First-principles data

[binary-encounter-Bethe (BEB) theory on Hartree-Fock orbitals with an ωB97M-V threshold] gaseous HfMeCl2, name: dichloro(methyl)hafnium (remark: not checked against measurements; Hartree-Fock's electronic state may differ from DFT's): total electron-impact ionization cross section at 8 eV = 0.0500 Å², total electron-impact ionization cross section at 10 eV = 0.341 Å², total electron-impact ionization cross section at 12 eV = 0.667 Å², total electron-impact ionization cross section at 15 eV = 2.12 Å², total electron-impact ionization cross section at 20 eV = 5.58 Å², total electron-impact ionization cross section at 30 eV = 9.78 Å²
[binary-encounter-Bethe (BEB) theory on Hartree-Fock orbitals with an ωB97M-V threshold] gaseous PdCp(OH), name: (cyclopentadienyl)(hydroxo)palladium (remark: not checked against measurements; Hartree-Fock's electronic state may differ from DFT's; a ground state's spin is unsure): total electron-impact ionization cross section at 8 eV = 0.0448 Å², total electron-impact ionization cross section at 10 eV = 0.538 Å², total electron-impact ionization cross section at 12 eV = 1.25 Å², total electron-impact ionization cross section at 15 eV = 2.64 Å², total electron-impact ionization cross section at 20 eV = 5.89 Å², total electron-impact ionization cross section at 30 eV = 11.0 Å²
[binary-encounter-Bethe (BEB) theory on Hartree-Fock orbitals with an ωB97M-V threshold] gaseous ZrCl(OMe), name: chloro(methoxo)zirconium (remark: not checked against measurements; its ionization threshold is unsure; Hartree-Fock's electronic state may differ from DFT's; a ground state's spin is unsure): total electron-impact ionization cross section at 8 eV = 0.340 Å², total electron-impact ionization cross section at 10 eV = 0.910 Å², total electron-impact ionization cross section at 12 eV = 1.45 Å², total electron-impact ionization cross section at 15 eV = 3.10 Å², total electron-impact ionization cross section at 20 eV = 5.76 Å², total electron-impact ionization cross section at 30 eV = 9.22 Å²
[binary-encounter-Bethe (BEB) theory on Hartree-Fock orbitals with an ωB97M-V threshold] gaseous Hf(SiMe3)(OMe)3, name: trimethoxo(trimethylsilyl)hafnium (remark: not checked against measurements; Hartree-Fock's electronic state may differ from DFT's): total electron-impact ionization cross section at 8 eV = 0.0739 Å², total electron-impact ionization cross section at 10 eV = 0.700 Å², total electron-impact ionization cross section at 12 eV = 1.48 Å², total electron-impact ionization cross section at 15 eV = 4.10 Å², total electron-impact ionization cross section at 20 eV = 10.3 Å², total electron-impact ionization cross section at 30 eV = 19.6 Å²
[binary-encounter-Bethe (BEB) theory on Hartree-Fock orbitals with an ωB97M-V threshold] gaseous Y(NH2), name: amidoyttrium (remark: not checked against measurements; Hartree-Fock's electronic state may differ from DFT's): total electron-impact ionization cross section at 8 eV = 1.69 Å², total electron-impact ionization cross section at 10 eV = 3.14 Å², total electron-impact ionization cross section at 12 eV = 4.33 Å², total electron-impact ionization cross section at 15 eV = 5.69 Å², total electron-impact ionization cross section at 20 eV = 7.24 Å², total electron-impact ionization cross section at 30 eV = 8.60 Å²
[binary-encounter-Bethe (BEB) theory on Hartree-Fock orbitals with an ωB97M-V threshold] gaseous Ru(PhEt)(C4H6), name: (butadiene)(ethylbenzene)ruthenium (remark: not checked against measurements; Hartree-Fock's electronic state may differ from DFT's): total electron-impact ionization cross section at 8 eV = 0.369 Å², total electron-impact ionization cross section at 10 eV = 1.33 Å², total electron-impact ionization cross section at 12 eV = 3.01 Å², total electron-impact ionization cross section at 15 eV = 6.32 Å², total electron-impact ionization cross section at 20 eV = 13.1 Å², total electron-impact ionization cross section at 30 eV = 23.2 Å²
[binary-encounter-Bethe (BEB) theory on Hartree-Fock orbitals with an ωB97M-V threshold] gaseous Ir(Me-amd)(C2H4)2, name: (N,N'-dimethylacetamidinato)bis(ethylene)iridium (remark: not checked against measurements; Hartree-Fock's electronic state may differ from DFT's): total electron-impact ionization cross section at 8 eV = 0.268 Å², total electron-impact ionization cross section at 10 eV = 1.07 Å², total electron-impact ionization cross section at 12 eV = 2.65 Å², total electron-impact ionization cross section at 15 eV = 5.65 Å², total electron-impact ionization cross section at 20 eV = 12.0 Å², total electron-impact ionization cross section at 30 eV = 21.7 Å²
[binary-encounter-Bethe (BEB) theory on Hartree-Fock orbitals with an ωB97M-V threshold] gaseous HfCl2(NH2), name: amidodichlorohafnium (remark: not checked against measurements; Hartree-Fock's electronic state may differ from DFT's): total electron-impact ionization cross section at 8 eV = 0.112 Å², total electron-impact ionization cross section at 10 eV = 0.437 Å², total electron-impact ionization cross section at 12 eV = 0.756 Å², total electron-impact ionization cross section at 15 eV = 2.28 Å², total electron-impact ionization cross section at 20 eV = 5.44 Å², total electron-impact ionization cross section at 30 eV = 9.37 Å²
[binary-encounter-Bethe (BEB) theory on Hartree-Fock orbitals with an ωB97M-V threshold] gaseous Mo(C6H6)(CO)2, name: (benzene)dicarbonylmolybdenum (remark: not checked against measurements; Hartree-Fock's electronic state may differ from DFT's): total electron-impact ionization cross section at 8 eV = 0.389 Å², total electron-impact ionization cross section at 10 eV = 1.72 Å², total electron-impact ionization cross section at 12 eV = 3.06 Å², total electron-impact ionization cross section at 15 eV = 5.21 Å², total electron-impact ionization cross section at 20 eV = 9.45 Å², total electron-impact ionization cross section at 30 eV = 16.4 Å²
[binary-encounter-Bethe (BEB) theory on Hartree-Fock orbitals with an ωB97M-V threshold] gaseous Mn(OH), name: hydroxomanganese (remark: not checked against measurements; Hartree-Fock's electronic state may differ from DFT's): total electron-impact ionization cross section at 8 eV = 0.102 Å², total electron-impact ionization cross section at 10 eV = 0.506 Å², total electron-impact ionization cross section at 12 eV = 0.874 Å², total electron-impact ionization cross section at 15 eV = 1.62 Å², total electron-impact ionization cross section at 20 eV = 2.70 Å², total electron-impact ionization cross section at 30 eV = 4.14 Å²
[binary-encounter-Bethe (BEB) theory on Hartree-Fock orbitals with an ωB97M-V threshold] gaseous GeCl(NMe2)2, name: chlorobis(dimethylamido)germanium (remark: not checked against measurements; its ionization threshold is unsure): total electron-impact ionization cross section at 8 eV = 0.0344 Å², total electron-impact ionization cross section at 10 eV = 0.338 Å², total electron-impact ionization cross section at 12 eV = 1.01 Å², total electron-impact ionization cross section at 15 eV = 2.89 Å², total electron-impact ionization cross section at 20 eV = 7.47 Å², total electron-impact ionization cross section at 30 eV = 14.4 Å²
[binary-encounter-Bethe (BEB) theory on Hartree-Fock orbitals with an ωB97M-V threshold] gaseous In(C5Me5)Me2, name: dimethyl(pentamethylcyclopentadienyl)indium (remark: not checked against measurements): total electron-impact ionization cross section at 8 eV = 0.607 Å², total electron-impact ionization cross section at 10 eV = 1.85 Å², total electron-impact ionization cross section at 12 eV = 3.23 Å², total electron-impact ionization cross section at 15 eV = 5.96 Å², total electron-impact ionization cross section at 20 eV = 13.4 Å², total electron-impact ionization cross section at 30 eV = 24.0 Å²
[binary-encounter-Bethe (BEB) theory on Hartree-Fock orbitals with an ωB97M-V threshold] gaseous MoCpMe, name: (cyclopentadienyl)(methyl)molybdenum (remark: not checked against measurements; Hartree-Fock's electronic state may differ from DFT's): total electron-impact ionization cross section at 8 eV = 0.264 Å², total electron-impact ionization cross section at 10 eV = 0.974 Å², total electron-impact ionization cross section at 12 eV = 2.40 Å², total electron-impact ionization cross section at 15 eV = 4.59 Å², total electron-impact ionization cross section at 20 eV = 8.77 Å², total electron-impact ionization cross section at 30 eV = 14.5 Å²
[binary-encounter-Bethe (BEB) theory on Hartree-Fock orbitals with an ωB97M-V threshold] gaseous Sn(tBu)(NMe2)3, name: (tert-butyl)tris(dimethylamido)tin (remark: not checked against measurements): total electron-impact ionization cross section at 8 eV = 0.243 Å², total electron-impact ionization cross section at 10 eV = 1.19 Å², total electron-impact ionization cross section at 12 eV = 2.47 Å², total electron-impact ionization cross section at 15 eV = 5.39 Å², total electron-impact ionization cross section at 20 eV = 13.3 Å², total electron-impact ionization cross section at 30 eV = 25.5 Å²
[binary-encounter-Bethe (BEB) theory on Hartree-Fock orbitals with an ωB97M-V threshold] gaseous MoO2(Me-amd), name: (N,N'-dimethylacetamidinato)dioxomolybdenum (remark: not checked against measurements; Hartree-Fock's electronic state may differ from DFT's): total electron-impact ionization cross section at 8 eV = 0.0352 Å², total electron-impact ionization cross section at 10 eV = 0.387 Å², total electron-impact ionization cross section at 12 eV = 0.856 Å², total electron-impact ionization cross section at 15 eV = 2.14 Å², total electron-impact ionization cross section at 20 eV = 5.78 Å², total electron-impact ionization cross section at 30 eV = 12.0 Å²
[binary-encounter-Bethe (BEB) theory on Hartree-Fock orbitals with an ωB97M-V threshold] gaseous IrCp(OH2), name: aqua(cyclopentadienyl)iridium (remark: not checked against measurements; Hartree-Fock's electronic state may differ from DFT's; a ground state's spin is unsure): total electron-impact ionization cross section at 8 eV = 0.923 Å², total electron-impact ionization cross section at 10 eV = 2.13 Å², total electron-impact ionization cross section at 12 eV = 3.80 Å², total electron-impact ionization cross section at 15 eV = 6.19 Å², total electron-impact ionization cross section at 20 eV = 10.3 Å², total electron-impact ionization cross section at 30 eV = 16.1 Å²
[binary-encounter-Bethe (BEB) theory on Hartree-Fock orbitals with an ωB97M-V threshold] gaseous HfEt, name: ethylhafnium (remark: not checked against measurements; its ionization threshold is unsure; Hartree-Fock's electronic state may differ from DFT's): total electron-impact ionization cross section at 8 eV = 0.819 Å², total electron-impact ionization cross section at 10 eV = 2.11 Å², total electron-impact ionization cross section at 12 eV = 3.38 Å², total electron-impact ionization cross section at 15 eV = 5.04 Å², total electron-impact ionization cross section at 20 eV = 7.57 Å², total electron-impact ionization cross section at 30 eV = 10.5 Å²
[binary-encounter-Bethe (BEB) theory on Hartree-Fock orbitals with an ωB97M-V threshold] gaseous TaCl3(OMe), name: trichloro(methoxo)tantalum (remark: not checked against measurements; Hartree-Fock's electronic state may differ from DFT's): total electron-impact ionization cross section at 8 eV = 0.0714 Å², total electron-impact ionization cross section at 10 eV = 0.304 Å², total electron-impact ionization cross section at 12 eV = 0.509 Å², total electron-impact ionization cross section at 15 eV = 1.91 Å², total electron-impact ionization cross section at 20 eV = 5.86 Å², total electron-impact ionization cross section at 30 eV = 11.4 Å²
[binary-encounter-Bethe (BEB) theory on Hartree-Fock orbitals with an ωB97M-V threshold] gaseous Sb(SiMe3)3, name: tris(trimethylsilyl)antimony (remark: not checked against measurements): total electron-impact ionization cross section at 8 eV = 0.247 Å², total electron-impact ionization cross section at 10 eV = 1.45 Å², total electron-impact ionization cross section at 12 eV = 3.16 Å², total electron-impact ionization cross section at 15 eV = 7.05 Å², total electron-impact ionization cross section at 20 eV = 16.8 Å², total electron-impact ionization cross section at 30 eV = 29.9 Å²
[binary-encounter-Bethe (BEB) theory on Hartree-Fock orbitals with an ωB97M-V threshold] gaseous Ge(NMe2)4, name: tetrakis(dimethylamino)germane (remark: not checked against measurements): total electron-impact ionization cross section at 8 eV = 0.128 Å², total electron-impact ionization cross section at 10 eV = 0.973 Å², total electron-impact ionization cross section at 12 eV = 2.12 Å², total electron-impact ionization cross section at 15 eV = 4.63 Å², total electron-impact ionization cross section at 20 eV = 11.6 Å², total electron-impact ionization cross section at 30 eV = 22.5 Å²
[binary-encounter-Bethe (BEB) theory on Hartree-Fock orbitals with an ωB97M-V threshold] gaseous Mn(EtCp), name: (ethylcyclopentadienyl)manganese (remark: not checked against measurements; Hartree-Fock's electronic state may differ from DFT's): total electron-impact ionization cross section at 8 eV = 0.400 Å², total electron-impact ionization cross section at 10 eV = 1.55 Å², total electron-impact ionization cross section at 12 eV = 2.74 Å², total electron-impact ionization cross section at 15 eV = 4.55 Å², total electron-impact ionization cross section at 20 eV = 8.41 Å², total electron-impact ionization cross section at 30 eV = 14.1 Å²
[binary-encounter-Bethe (BEB) theory on Hartree-Fock orbitals with an ωB97M-V threshold] gaseous MoCp2(NH2), name: amidobis(cyclopentadienyl)molybdenum (remark: not checked against measurements; Hartree-Fock's electronic state may differ from DFT's): total electron-impact ionization cross section at 8 eV = 0.693 Å², total electron-impact ionization cross section at 10 eV = 1.80 Å², total electron-impact ionization cross section at 12 eV = 3.82 Å², total electron-impact ionization cross section at 15 eV = 6.84 Å², total electron-impact ionization cross section at 20 eV = 12.9 Å², total electron-impact ionization cross section at 30 eV = 21.7 Å²
[binary-encounter-Bethe (BEB) theory on Hartree-Fock orbitals with an ωB97M-V threshold] gaseous Mn(CO)3, name: tricarbonylmanganese (remark: not checked against measurements; Hartree-Fock's electronic state may differ from DFT's): total electron-impact ionization cross section at 8 eV = 0.207 Å², total electron-impact ionization cross section at 10 eV = 0.685 Å², total electron-impact ionization cross section at 12 eV = 1.10 Å², total electron-impact ionization cross section at 15 eV = 1.64 Å², total electron-impact ionization cross section at 20 eV = 3.06 Å², total electron-impact ionization cross section at 30 eV = 6.25 Å²
[binary-encounter-Bethe (BEB) theory on Hartree-Fock orbitals with an ωB97M-V threshold] gaseous CClBrI, name: bromochloroiodomethyl radical (remark: not checked against measurements): total electron-impact ionization cross section at 8 eV = 0.00398 Å², total electron-impact ionization cross section at 10 eV = 0.260 Å², total electron-impact ionization cross section at 12 eV = 0.911 Å², total electron-impact ionization cross section at 15 eV = 2.94 Å², total electron-impact ionization cross section at 20 eV = 6.23 Å², total electron-impact ionization cross section at 30 eV = 10.4 Å²